{"compound": "cubic Al6Tl4K4Si6O24ClF", "space_group": "P23", "method": "r²SCAN", "ρ [g/cm^3]": 3.60, "decomposition energy (negative if stable) [meV per atom]": 26, "crystal binding energy relative to isolated atoms [eV per atom]": 5.64}
{"compound": "monoclinic iridium antimonide (IrSb2)", "space_group": "P21/c", "lab value": "density 10.98 g/cm³ (300 K)", "method": "r2SCAN+rVV10", "ρ [g/cm^3]": 10.90, "decomposition energy (negative if stable) [meV per atom]": -87, "crystal binding energy relative to isolated atoms [eV per atom]": 4.83}
{"compound": "trigonal MgEuSr2Si2O8", "space_group": "P-3", "method": "HSE", "theoretical band gap [eV]": 3.3}
{"compound": "zincblende GaSb", "lab value": "band gap 0.7 eV (cubic, 300 K)", "method": "G0W0 with spin-orbit coupling", "theoretical band gap [eV]": 0.7}
{"compound": "monoclinic Co4W2Ti2CaNaGeAs5", "space_group": "Pm", "method": "r²SCAN", "shear modulus G [GPa]": 54, "elastic modulus (E) [GPa]": 139}
{"compound": "hexagonal potassium tungsten chloride (K3W2Cl9)", "space_group": "P63/m", "method": "r2SCAN+U+rVV10", "maximum on-site magnetic moment [μ_B]": 1.75, "saturation magnetization [T]": 0.00, "energy of the lowest non-ferromagnetic order relative to the ferromagnetic state [meV per magnetic atom]": -136}
{"compound": "rhombohedral tantalum zinc aluminum germanide (Ta2Zn3Al14Ge)", "space_group": "R-3m", "method": "r²SCAN", "decomposition energy (negative if stable) [meV per atom]": 130, "N(E_F) [per eV per atom]": 0.38}
{"compound": "3C-SiC(1 0 0) surface", "space_group": "F-43m", "lab value": "SiC (phase not stated): mean surface energy 2.8 J/m² (ceramic)", "method": "r²SCAN", "remark": "may be polar", "γ_surf [J m-2]": 3.6}
{"compound": "orthorhombic strontium rhodium iridium boride (Sr2Rh3Ir2B4)", "space_group": "F222", "method": "r²SCAN", "net magnetization [Bohr magnetons per atom]": 0.0}
{"compound": "tetragonal AuBe5Cu9Si5S20", "space_group": "I-4", "method": "r²SCAN", "formation enthalpy [eV per atom]": -0.7}
{"compound": "rutile-type SiO2", "system": "carriers: electrons", "method": "PBEsol, with the gap widened to HSE06's", "electronic dielectric constant with a scissor shift to the HSE06 band gap": 3.1, "ε_static (E_g widened to the HSE06 value)": 10.2}
{"compound": "orthorhombic Ge2ON2", "space_group": "Cmc21", "method": "r²SCAN", "formation enthalpy [eV per atom]": -0.7}
{"compound": "TaV3O6", "space_group": "R3", "system": "temperature: 300, grain: 50", "method": "r2SCAN+U", "remark": "without scattering by spins", "largest principal value of the r2SCAN+U BTE lattice thermal conductivity tensor at room temperature [W/m-K]": 15.47, "κ_l,avg (300 K, isotopically pure, BTE, r²SCAN+U) [W/m-K]": 14.41, "lattice thermal conductivity along the a axis at room temperature from the Boltzmann transport equation with r2SCAN+U [W/m-K]": 13.88, "κ_lat,b (300 K, BTE, r²SCAN+U) [W/m-K]": 13.88, "c-axis lattice thermal conductivity at room temperature from the Boltzmann transport equation with r2SCAN+U [W/m-K]": 15.47}
{"compound": "HfMo2O8", "space_group": "R-3", "method": "r2SCAN+rVV10", "incompressibility [GPa]": 10}
{"compound": "Pb8NiSi6O21", "space_group": "R-3c", "method": "HSE", "theoretical band gap [eV]": 4.3}
{"compound": "monoclinic gadolinium copper titanium oxide (Gd2CuTiO6)", "space_group": "P21/m", "method": "r2SCAN+U", "lowest optical phonon frequency ω_opt(Γ) [1/cm]": -39}
{"compound": "trigonal titanium oxide (TiO2)", "space_group": "P-31m", "system": "(10-12) surface", "lab value": "TiO2 (rutile, P42/mnm): mean surface energy 2.2 J/m² (surface enthalpy)", "method": "r²SCAN", "γ_surf [J m-2]": 0.8}
{"compound": "D019 PtCo3", "space_group": "P63/mmc", "method": "r²SCAN", "ρ [g/cm^3]": 12.88, "decomposition energy (negative if stable) [meV per atom]": -47, "crystal binding energy relative to isolated atoms [eV per atom]": 5.05, "N(E_F) [per eV per atom]": 0.50}
{"compound": "rhombohedral sodium lanthanum antimonide (Na6LaSb3)", "space_group": "R-3m", "method": "r²SCAN", "lattice contribution to the thermal conductivity at room temperature, maximized over direction (Boltzmann equation, r2SCAN functional) [W/m-K]": 0.81}
{"compound": "monoclinic ordered GeAs1.5P0.5", "space_group": "Cm", "system": "temperature: 300", "method": "derived from AMSET without the carriers' screening of phonons (r2SCAN's bands fitted to HSE06's, with spin-orbit coupling), and from the phonons' Boltzmann equation (r2SCAN+rVV10)", "figure of merit zT at 900 K and optimal hole doping, with κ_l scaled from its 300 K value": 1.01}
{"compound": "monoclinic W4Zn4Li2SiO16F6", "space_group": "C2/m", "method": "r2SCANh, of the electrons alone, at long wavelengths", "refractive index n": 1.904, "birefringence": 0.256}
{"compound": "Pt2TiO6", "space_group": "P-31m", "system": "temperature: 300", "method": "r2SCAN+U", "largest principal value of the r2SCAN+U BTE lattice thermal conductivity tensor at room temperature [W/m-K]": 33.11, "κ_l,avg (300 K, isotopically pure, BTE, r²SCAN+U) [W/m-K]": 29.40, "4-phonon to total scattering rate ratio τ_4ph⁻¹/τ_tot⁻¹ for heat-carrying modes (phonon BTE, r2SCAN+U, 300 K) [%]": 2.6, "mean free path at which the normalized cumulative κ_ph reaches 0.5 at room temperature in r²SCAN+U BTE calculations [nm]": 67.8, "lattice thermal conductivity along the a axis at room temperature from the Boltzmann transport equation with r2SCAN+U [W/m-K]": 33.11, "κ_lat,b (300 K, BTE, r²SCAN+U) [W/m-K]": 33.11}
{"compound": "orthorhombic IrAsS", "space_group": "Pbca", "method": "r2SCAN+rVV10", "shear modulus G [GPa]": 115, "elastic modulus (E) [GPa]": 285}
{"compound": "Hf2TiSiO8", "space_group": "I-4", "method": "r²SCAN", "static relative permittivity": 20}
{"compound": "Na2BaCoO4", "space_group": "I-42m", "method": "r2SCAN+U", "mean atomic volume [Å3/atom]": 15}
{"compound": "rhombohedral molybdenum technetium carbide (Mo2TcC)", "space_group": "R-3m", "method": "r²SCAN", "ρ [g/cm^3]": 9.64, "decomposition energy (negative if stable) [meV per atom]": 155, "crystal binding energy relative to isolated atoms [eV per atom]": 6.23, "N(E_F) [per eV per atom]": 0.69}
{"compound": "cubic potassium vanadium oxide (K3VO4)", "space_group": "P213", "system": "(1 0 0) surface", "method": "r2SCAN+rVV10", "γ_surf [J m-2]": 0.5}
{"compound": "trigonal InGeSe3", "space_group": "P-31m", "method": "r2SCAN+rVV10", "incompressibility [GPa]": 32}
{"compound": "tetragonal copper beryllium oxide (CuBe2O3)", "space_group": "P42/mmc", "method": "r2SCAN+U", "mean atomic volume [Å3/atom]": 8}
{"compound": "monoclinic scandium oxide (Sc6O5)", "space_group": "C2/m", "method": "r²SCAN", "superconducting gap variation over the Fermi surface (r2SCAN) [%]": 29, "ξ_0 (clean limit) [nm]": 27, "clean-limit London penetration depth (r2SCAN) [nm]": 83, "r2SCAN product λ⟨ω²⟩ of EPC constant and mean square phonon frequency [meV²]": 740, "logarithmic moment ω_log of the Eliashberg spectral function at the r2SCAN level [meV]": 26.5}
{"compound": "BeB38As38Te", "space_group": "P3", "method": "HSE", "mean atomic volume [Å3/atom]": 14}
{"compound": "monoclinic ordered KSn0.25Si1.75As3", "space_group": "C2/c", "method": "r²SCAN", "ρ [g/cm^3]": 3.63, "decomposition energy (negative if stable) [meV per atom]": 4, "crystal binding energy relative to isolated atoms [eV per atom]": 3.42}